{"compound": "O on C's site with added H near the interface of nitrided SiO2 on the polar faces of 4H-SiC", "system": "3.3 Å into 4H-SiC from interface 1, Si face (0001) of 4H-SiC against nitrided SiO₂", "method": "TASK", "remark": "one site in one model; one charge is only metastable; the same calculation in HSE06 missed its lab check", "+3/+1 trap level above the valence band edge of 4H-SiC [eV]": -0.13, "+2/+1 trap level above the valence band edge of 4H-SiC [eV]": -1.54}